compound; space group; theory; result
monoclinic lithium dysprosium double tungstate; P2/c, #13; r²SCAN; "mean Bader charge on lithium atoms 0.92 e; mean Bader charge on dysprosium atoms 2.30 e; mean Bader charge on tungsten atoms 3.10 e; mean Bader charge on oxygen atoms -1.18 e"
Sr2Au4ZnGa3; P-4m2; r²SCAN; "mean Bader charge on strontium atoms 1.45 e; mean Bader charge on gold atoms -1.06 e; mean Bader charge on zinc atoms 0.30 e; mean Bader charge on gallium atoms 0.34 e"
monoclinic CdSb2Se4; C2/m, #12; r2SCAN+rVV10; "mean Bader charge on cadmium atoms 0.88 e; mean Bader charge on antimony atoms 1.01 e; mean Bader charge on selenium atoms -0.73 e"
hexagonal Al3Sc5Y; P6_3/mcm, #193; r²SCAN; "mean Bader charge on yttrium atoms 1.15 e; mean Bader charge on scandium atoms 1.20 e; mean Bader charge on aluminum atoms -2.39 e"
monoclinic Ag5LaRa2S6; C2/m, #12; r2SCAN+rVV10; "mean Bader charge on silver atoms 0.32 e; mean Bader charge on radium atoms 1.52 e; mean Bader charge on lanthanum atoms 1.89 e; mean Bader charge on sulfur atoms -1.09 e"
Mo2PdPt3; Pmm2; r²SCAN; "mean Bader charge on molybdenum atoms 1.04 e; mean Bader charge on palladium atoms -0.30 e; mean Bader charge on platinum atoms -0.59 e"
cubic tricobalt tetrasulfide; Fd-3m, #227; r²SCAN; "mean Bader charge on cobalt atoms 0.82 e; mean Bader charge on sulfur atoms -0.61 e"
hexagonal Ba3HfO9Ru2; P6_3/mmc, #194; r²SCAN; "mean Bader charge on barium atoms 1.61 e; mean Bader charge on hafnium atoms 2.64 e; mean Bader charge on ruthenium atoms 1.74 e; mean Bader charge on oxygen atoms -1.22 e"
monoclinic Cs4Pb9; P2_1/c, #14; r²SCAN; "mean Bader charge on cesium atoms 0.72 e; mean Bader charge on lead atoms -0.32 e"
rhombohedral Ba6O15Rh5; R32, #155; r²SCAN; "mean Bader charge on barium atoms 1.61 e; mean Bader charge on rhodium atoms 1.38 e; mean Bader charge on oxygen atoms -1.10 e"
Sr2Mn(BO3)2; R-3m; r2SCAN+U; "mean Bader charge on strontium atoms 1.64 e; mean Bader charge on manganese atoms 1.57 e; mean Bader charge on boron atoms 2.39 e; mean Bader charge on oxygen atoms -1.61 e"
trigonal HfLaNbO6; P-31c, #163; r²SCAN; "mean Bader charge on lanthanum atoms 2.30 e; mean Bader charge on hafnium atoms 2.69 e; mean Bader charge on niobium atoms 2.87 e; mean Bader charge on oxygen atoms -1.31 e"
orthorhombic Ga2GeLaPd; Imm2, #44; r²SCAN; "mean Bader charge on lanthanum atoms 1.49 e; mean Bader charge on palladium atoms -0.77 e; mean Bader charge on gallium atoms -0.05 e; mean Bader charge on germanium atoms -0.62 e"
monoclinic AgCl8Na2Os; P2/m, #10; r2SCAN+rVV10; "mean Bader charge on sodium atoms 0.88 e; mean Bader charge on silver atoms 0.72 e; mean Bader charge on osmium atoms 1.65 e; mean Bader charge on chlorine atoms -0.52 e"
monoclinic IrPt5Zn6; P2/m, #10; r²SCAN; "mean Bader charge on iridium atoms -0.66 e; mean Bader charge on platinum atoms -0.66 e; mean Bader charge on zinc atoms 0.66 e"
monoclinic Bi3SbTe2; C2/c, #15; r2SCAN+rVV10; "mean Bader charge on bismuth atoms 0.41 e; mean Bader charge on antimony atoms -0.29 e; mean Bader charge on tellurium atoms -0.47 e"
monoclinic Cl4NaY; P2/c, #13; r2SCAN+rVV10; "mean Bader charge on sodium atoms 0.89 e; mean Bader charge on yttrium atoms 2.19 e; mean Bader charge on chlorine atoms -0.77 e"
tetragonal Al2Fe5Ga; I4/mmm, #139; r²SCAN; "mean Bader charge on iron atoms -0.50 e; mean Bader charge on gallium atoms -0.12 e; mean Bader charge on aluminum atoms 1.31 e"
monoclinic Ge2Nb2Ni; C2/m, #12; r²SCAN; "mean Bader charge on niobium atoms 1.02 e; mean Bader charge on nickel atoms -0.57 e; mean Bader charge on germanium atoms -0.74 e"
Sc6RuPd5; Cmmm; r²SCAN; "mean Bader charge on scandium atoms 1.58 e; mean Bader charge on ruthenium atoms -1.78 e; mean Bader charge on palladium atoms -1.54 e"
orthorhombic AgCl6CsNp; Imma, #74; r2SCAN+U; "mean Bader charge on cesium atoms 0.91 e; mean Bader charge on silver atoms 0.60 e; mean Bader charge on neptunium atoms 2.35 e; mean Bader charge on chlorine atoms -0.64 e"
Ti2VB2; P4/mbm; r²SCAN; "mean Bader charge on titanium atoms 1.36 e; mean Bader charge on vanadium atoms 0.39 e; mean Bader charge on boron atoms -1.55 e"
Au5AlSn4; P-1; r²SCAN; "mean Bader charge on gold atoms -0.94 e; mean Bader charge on aluminum atoms 1.75 e; mean Bader charge on tin atoms 0.74 e"
LaPdAs; P-6m2; r²SCAN; "mean Bader charge on lanthanum atoms 1.65 e; mean Bader charge on palladium atoms -0.69 e; mean Bader charge on arsenic atoms -0.96 e"
monoclinic As4Nb7; C2/m, #12; r²SCAN; "mean Bader charge on niobium atoms 0.80 e; mean Bader charge on arsenic atoms -1.40 e"
monoclinic MnP2RbS7; C2, #5; r2SCAN+rVV10; "mean Bader charge on rubidium atoms 0.86 e; mean Bader charge on manganese atoms 1.35 e; mean Bader charge on phosphorus atoms 1.69 e; mean Bader charge on sulfur atoms -0.80 e"
YNi2In5; Immm; r²SCAN; "mean Bader charge on yttrium atoms 1.69 e; mean Bader charge on nickel atoms -0.75 e; mean Bader charge on indium atoms -0.04 e"
orthorhombic Ga4PdPtSc2; Amm2, #38; r²SCAN; "mean Bader charge on scandium atoms 1.60 e; mean Bader charge on palladium atoms -1.27 e; mean Bader charge on platinum atoms -1.71 e; mean Bader charge on gallium atoms -0.05 e"
orthorhombic AlLaRh; Pnma, #62; r²SCAN; "mean Bader charge on lanthanum atoms 1.31 e; mean Bader charge on rhodium atoms -2.27 e; mean Bader charge on aluminum atoms 0.96 e"
triclinic Ca2CuF8Pb; P-1, #2; r2SCAN+U; "mean Bader charge on calcium atoms 1.70 e; mean Bader charge on lead atoms 1.62 e; mean Bader charge on copper atoms 1.42 e; mean Bader charge on fluorine atoms -0.80 e"
orthorhombic LaNi4Rh; Cmmm, #65; r²SCAN; "mean Bader charge on lanthanum atoms 1.50 e; mean Bader charge on nickel atoms -0.21 e; mean Bader charge on rhodium atoms -0.67 e"
orthorhombic GaSe3SnTl; Cmcm, #63; r2SCAN+rVV10; "mean Bader charge on thallium atoms 0.57 e; mean Bader charge on gallium atoms 0.99 e; mean Bader charge on tin atoms 0.96 e; mean Bader charge on selenium atoms -0.84 e"